crystal, symmetry, case, theory, remark, E_vac − E_F [eV]
trigonal Sn₇In₂(10-11) surface, "P-31m, trigonal", 8.5 Å film, MVS, -, 4.04
CuTiGe, Pnma, "(010) surface, 5.7 Å film", PBEsol, -, 4.50
monoclinic Zr₆C₃O₂(110) surface, "C2/m, monoclinic", 4.7 Å film, BEEF-vdW, -, 3.51
monoclinic Hf₅CN₄(110) surface, "C2/m, monoclinic", 12.1 Å film, HSE06, -, 3.42
B2 GaRh(110) surface, -, 8.5 Å film, r²SCAN, -, 4.92
Ni3Cu, R-3m, "(11-20) surface, 3.7 Å film", r²SCAN, -, 4.35
V4Au2CN, P-3m1, "(10-10) surface, 7.6 Å film", PBEsol, -, 3.75
hexagonal Au₃Mn(0001) surface, "P6₃/mmc, hexagonal", 11.7 Å film, optPBE-vdW, not the ground state, 5.00
ScNi2P2, I4/mmm, "(100) surface, 7.4 Å film", HSE03, -, 4.24
tetragonal Cu₂PrGe₂(100) surface, "I4/mmm, tetragonal", 4.1 Å film, PBEsol+U, -, 4.06
tetragonal TaGeSb(100) surface, "P4/nmm, tetragonal", 11.1 Å film, mBEEF, -, 4.52
monoclinic NiZr₂Si₂(010) surface, "C2/m, monoclinic", 5.8 Å film, LDA, -, 4.32